crystal & theory & remark & log10 of the backward rate constant in site⁻¹ s⁻¹ at 300 °C and unit coverages \\
\hline
elementary step *RuCl2(CO)3 + *AlH3 → *RuCl(CO)3 + *AlH3Cl on the Ru(0001) surface & harmonic transition-state theory on RPBE//rev-vdW-DF2 & a ligand is bound by another atom than usual; the saddle has no imaginary mode on a rigid slab; the saddle is mainly another motion than the bond's breaking & -3.0 \\
reaction Ir(cyclo[CH2CHCHCHCHCH])(EtCp)* → Ir(EtCp)* + cyclo[CH2CHCHCHCHCH]* on Ir(100) & harmonic transition-state theory on r²SCAN+rVV10//rev-vdW-DF2 & the same calculation in rev-vdW-DF2 missed its lab check on barriers & -4.9 \\